{"compound": "cubic CaRuO3", "space_group": "Pm-3m", "method": "r²SCAN+rVV10", "formation energy [eV/atom]": -1.98}
{"compound": "In4SnSb2Se", "space_group": "Aem2", "method": "PET-OMAD-S (machine-learned potential)", "formation energy [eV/atom]": -0.11}
{"compound": "CoCu3", "space_group": "Cmmm", "method": "PET-OMat-S (machine-learned potential)", "formation energy [eV/atom]": 0.12}
{"compound": "RhCu5", "space_group": "Amm2", "method": "DFT (r2SCAN)", "formation energy [eV/atom]": 0.04}